First-principles data

According to r²SCAN with spin–orbit coupling + Boltzmann transport with a constant mean free path, TaNiP [Pnma] (r2SCAN structure, axes b < a < c) (remark: the same calculation in r2SCAN missed its lab check) has an ordinary weak-field Hall coefficient at 295 K (negative if electron-like) (field along a) of 48.7 ×10⁻¹⁰ m³/C, an ordinary weak-field Hall coefficient at 295 K (negative if electron-like) (field along b) of 44.1 ×10⁻¹⁰ m³/C, an ordinary weak-field Hall coefficient at 295 K (negative if electron-like) (field along c) of -32.4 ×10⁻¹⁰ m³/C and an ordinary weak-field Hall coefficient at 295 K (negative if electron-like) (averaged over directions) of 20.2 ×10⁻¹⁰ m³/C.
At the r²SCAN+rVV10 level, Er-doped m-HfO2 (P21/c), 6.25 cat% Er, with 1.56% compensating O vacancies (+2% biaxial strain relative to the polar phase's (001) plane, lowest-energy orientation for this phase, one Hf30Er2O63 SQS cell) (remark: not checked against measurements) shows a mean static permittivity (at fixed strain) of 17.0, a static permittivity normal to the film (at fixed strain, with its long axis in the film's plane and its twofold axis in the film's plane) of 19.0, a mean optical permittivity of 4.49, a lowest principal static permittivity (at fixed strain) of 14.6, a middle principal static permittivity (at fixed strain) of 17.2 and a highest principal static permittivity (at fixed strain) of 19.1.
According to RPBE//r²SCAN+rVV10, the reaction Sr* + 2 F* + Sn(acac)2(g) → Sr vacancy + SrF(acac)(g) + SnF(acac)(g) at a top Sr atom (originally bonded to 7 F) on SrF2 (111) (surface area of 1.29 nm² per cell) (remark: r2SCAN+rVV10 missed its lab check on which materials etch) has an overall reaction energy per atom removed of 4.12 eV.
At the DD-PBE0 on r²SCAN geometries level, Sr_i in amorphous SiO2 (mean of per-cell minimum-energy sites) (remark: not checked against measurements; a learned potential made the glass) shows a transition level above valence band (+2/0) of 6.99 eV.
According to optB88-vdW//rev-vdW-DF2, the reaction CHC* → CH* + C* on W(110) (remark: not checked against measurements) has a reaction energy (each species adsorbed separately) of -0.07 eV.
According to HSE06 on r²SCAN+rVV10 geometries, the polar Pca2₁ phase of ZrO2 with 9.38 cat.% Ce (zero external stress, one special quasi-random Zr29Ce3O64 cell, domain-wall-free switching with interchange of the spacer and polar layers) (remark: not checked against measurements) has a switching barrier of 25.5 meV per formula unit.
At the GGA-PBEsol level, antisite disorder in Al3Hf [I4/mmm] (D022 structure, long-range order parameter 0.75, where 1 is ordered and 0 random) shows a typical distance from Hf to the nearest Hf of 2.99 Å, a typical distance from Hf to the nearest Al of 2.80 Å and a typical distance from Al to the nearest Al of 2.78 Å.
At the rev-vdW-DF2 level, the reaction cyclo[CH2CH2CH2CHCH2CH2CHCH]* → cod* + H* on Si-terminated IrSi(011) (axes b < a < c) (cod: 1,5-cyclooctadiene) shows a C-H distance in the transition state (breaking bond) of 1.81 Å, a magnitude of the transition state's imaginary frequency (rigid slab) of 142 cm-1, a net Bader charge on the adsorbate in the transition state of -0.91 e and a zero-point correction to the forward barrier of -0.12 eV.
At the ωB97M-V/SMD//B3LYP-D4 with no outer waters level, In(NH3)2(H2O)4³⁺ (aq) (singlet with an octahedral ligand arrangement) shows an intrinsic atomic orbital charge on In of 1.71 e, a mean intrinsic atomic orbital charge per ammonia ligand of 0.28 e, a mean intrinsic atomic orbital charge per water ligand of 0.18 e and an intrinsic atomic orbital charge on the most positive H of 0.444 e.
At the HSE06 on r²SCAN+rVV10 geometries level, the polar Pca2₁ phase of ZrO2 with 9.38 cat.% Mn and compensating vacancies on 4.69% of O sites (fully relaxed, one Zr29Mn3O61 SQS, uniform shift-across (SA) switching path through Pbcm, O passing through the cation planes) (remark: a more distorted form of the stress-free polar phase is lower) shows a theoretical band gap (at the transition state) of 2.97 eV.
According to HSE06-D3(BJ)//r²SCAN+rVV10, the etch step F2(g) → F (on 1 Al) + F (on 1 N) (F2 breaking its F-F bond) on pristine AlN(10-10) (simulation cell of 0.93 nm²) (remark: not checked against measurements) has a reaction energy (from the separated reactants to the product) of -6.10 eV.
According to harmonic transition-state theory on r²SCAN+rVV10//rev-vdW-DF2, the dissociation of adsorbed N2H4 into 2 adsorbed NH2 on Rh(111) with 7.9 preadsorbed NH per nm² (in-plane cell area 1.01 nm²) (remark: the same calculation in rev-vdW-DF2 missed its lab check on clean surfaces' barriers; the barrier may be too high, as the path starts above the reactants' lowest state; the layer rearranges into a higher form than its reference, and a lower one may exist; any barrier to entering the layer is left out; the slab's lower magnetic state isn't used) has a log10 of the reaction probability per collision from the gas (300 °C, if the layer doesn't block it) of -4.8.
According to r²SCAN+rVV10, the reaction [C6H6N]* + Ru(dmbd)(CO)3 → [C6H6N]Ru(dmbd)(CO)2* + CO (Ru(dmbd)(CO)3 = tricarbonyl(2,3-dimethylbutadiene)ruthenium) at a full inhibitor layer of aniline (bound by aniline → C6H6N* + ½ H2; 1.9 per nm²) on bare Ru(0001) surface (A = 1.57 nm² per cell) (remark: not checked against measurements) has a reaction energy (from the separated reactants to the adsorbed products) of -1.89 eV and a reaction energy (from the separated reactants to the separated products) of 0.29 eV.
At the transition-state theory on rev-vdW-DF2//r²SCAN+rVV10 (no better than guessing on published processes) level, the initial uptake of TiCl4 with no inhibitor on TiN(111) bearing a full monolayer of O on the next N sites, one third of them capped with H, vs. amorphous TiO2 at 4.1 OH/nm² (precursor supplied at 10 Pa) (remark: this method missed its lab check on sticking probabilities; first steps on ideal surfaces, not a film's selectivity; one patch of a glass that a learned potential made; this approach missed its lab check on selectivity; uptake on TiO2 may be too high) shows a log10 of the uptake rate on oxidised TiN over that on TiO2 (150 °C) of -1.3, a log10 of the uptake rate on oxidised TiN over that on TiO2 (250 °C) of -1.8 and a log10 of the uptake rate on oxidised TiN over that on TiO2 (350 °C) of -2.1.
According to HSE, an O vacancy near the interface of monoclinic-phase HfO2(001) on an amorphous SiO2 layer (6.0 Å into the amorphous SiO2 from interface 1, total charge 0, reaction: Si-Si + H2O → Si-OH + H-Si) (remark: one path at one site in one model; may include a change elsewhere in the stack; not checked against measurements) has a forward barrier of 1.89 eV, a reverse barrier of 2.42 eV and a reaction energy (final less initial state) of -0.53 eV.
At the r²SCAN-D4//ωB97X-D3(BJ) level, the gas-phase dissociative ionization e⁻ + TiHF → TiF⁺ + H + 2 e⁻ (remark: not checked against measurements) shows a thermochemical threshold energy at 0 K of 9.87 eV.